PBE+D3(BJ) run on Mo₄S₇Se (Cm) finished: calculated largest spacing between adjacent energy levels near the Fermi level = 0.744 eV, calculated energy gap between occupied and unoccupied states = 0.744 eV
PET-OMAD-S (machine-learned potential) run on intermetallic Sr₂Hf₂Pb₂Bi (Cc) finished: enthalpy of formation = -0.28 eV per atom
GGA-PBE run on TaMoN2 (P3m1), P substituting for N (site 2 of 4), 1 in 16 (remark: doubtful: it includes the strain energy of another functional's geometry) finished: ΔE_sub = 1.63 eV
GGA-PBEsol run on ZrTiPt6 (P63/mmc), Sc substituting for Ti, 1 in 4 finished: cell length a = 5.593 angstrom, cell parameter along the c axis = 9.120 angstrom, average bond length at the dopant site (12 nearest neighbors) = 2.820 angstrom, volumetric strain based on volume per atom = 0.523 %
GGA-PBE run on AlGaNP (R3m) finished: elastic stiffness c44 = 52.62 GPa
GGA-PBE run on intermetallic NiZn, (110) film, thickness of about 8 Å, with substitution of the outermost Zn by Mn finished: mean nearest-neighbour distance = 2.494 angstrom, thickness between the outermost atoms = 5.939 angstrom, distance from a substituted site to the nearest host atom in the film = 2.534 angstrom
GGA-PBEsol run on rock-salt AgCl (Fm-3m), (001) surface, 16.6 Å film finished: valence band maximum below the vacuum level = 5.51 eV [measured: AgCl (Fm-3m): ionisation energy = 6 eV (photoemission threshold)]
GGA-PBE run on 3C-SiC (F-43m) finished: cell length a = 4.380 angstrom, crystallographic density D_x = 3.170 g/cm^3, mean nearest-neighbour distance = 1.896 angstrom, minimum pair distance r_min (H atoms omitted) = 1.896 angstrom [measured: a = 4.358 Å (β), density = 3.21 g/cm³ (β (3C), 293 K)]